formula; symmetry; case; theory; remark; E_f [eV]
V₃Au₂; I4/mmm; neutral vanadium vacancy defect (Va_V) (8-fold site), 25-atom cell, Au-rich; GGA-PBEsol; -; 2.43
Hf₂ZrTaS₈; P2/m; neutral S vacancy defect (Vac_S) (site 4 of 4), 24-atom cell, from the pure elements; GAM; doubtful: it includes the strain energy of another functional's geometry; 1.75
Ba₂ZnO₂Cl₂; C2/m; neutral O vacancy defect (Vac_O), 28-atom cell, from the pure elements; r²SCAN+rVV10; -; 4.67
ordered Mg₀.₂₅Zn₀.₇₅WO₄; P2; neutral interstitial Mg (Mgᵢ), 24-atom cell, from the pure elements; DFT-LDA; doubtful: it includes the strain energy of another functional's geometry; -0.38